[HSEsol] iridium triantimonide (IrSb3) in Im-3, point defect Ru_Ir, 1 out of 8 (remark: doubtful): total spin magnetic moment of the cell = 1 μB
[DFT (PBEsol)] TiWGe2Si2 in F222: lattice parameter a = 4.730 Å, lattice constant b = 8.358 Å, c-axis lattice parameter = 8.697 Å
[DFT (r2SCAN)] Mg2ZnO3 in P-6m2, Ga substituting for Zn, 1 in 6: lattice parameter a = 3.485 Å, c-axis lattice parameter = 12.76 Å, mean distance between the dopant and its 5 nearest neighbours = 1.975 Å, volume change per atom = 0.867 %
[PBE+D3(BJ)] Ga2TeSe in P3m1 (remark: without LO-TO splitting): highest-frequency Γ mode without LO–TO splitting = 294 cm⁻¹
[DFT (PBE)] TlIn2P3 in P3m1, (11-20) surface plane, 6.3 Å thick film (remark: doubtful: it includes the strain energy of another functional's geometry): surface formation energy = 0.58 J/m²
[HSE06@PBE] Mo3TeSe5, sheet: computed band gap = 1.86 eV
[PBEsol+D3(BJ)] α-PbO2-type SnO2 in Pbcn, (100) surface, 9.6 Å film (remark: doubtful: it includes the strain energy of another functional's geometry): surface formation energy = 1.94 J/m²
[DFT (PBE)] ordered Sr0.5Ca0.5O in P-6m2 (remark: doubtful: it includes the strain energy of another functional's geometry): E_form = -2.68 eV/atom
[DFT (PBEsol)] In4GaSb3As2 in Cm: E_form = -0.13 eV/atom
[DFT (PBEsol)] IrPtGe2 in Pmn21: density of states within about 0.4 eV of the Fermi energy = 0.186 states/eV per atom
[HSE06+D3(BJ)] ordered In0.75Ga0.25N in P3m1, neutral point defect In_Ga, 32 atoms per supercell: computed widest DOS gap near the Fermi level E_F = 1.030 eV, computed HOMO-LUMO energy gap ΔE_HL = 1.030 eV
[DFT (r2SCAN)] ordered Na0.75Li0.25CuO in Imm2 (remark: doubtful): hole effective mass (harmonic mean over directions) = 3.125 m_0
[PBEsol+D3(BJ)] beta-HgS in F-43m: polycrystalline longitudinal sound velocity = 3.285 km/s, speed of sound (shear waves, polycrystal) = 1.339 km/s, Debye temperature from elastic constants = 155.1 K [experiment: HgS (cinnabar, P3121): longitudinal speed of sound 2.4 km/s, transverse speed of sound 1.27 km/s; HgS (phase not stated): Debye temperature 152 K (calorimetric, extrapolated to 0 K)]
[PBE+D3(BJ)] ordered In0.2Ga0.2Al0.6P0.4As0.6 in Cm: hole effective mass (harmonic mean over directions) = 0.202 m_0
[DFT (PBE)] Nb5CN4 in I4/m: lattice parameter a = 7.033 Å, c-axis lattice parameter = 4.411 Å
[DFT (PBEsol)] tantalum digermanide (TaGe2), (0001)-oriented film, thickness ~9 Å, Si replacing the outermost Ge atoms: density of states within about 0.2 eV of the Fermi energy = 0.775 states/eV per atom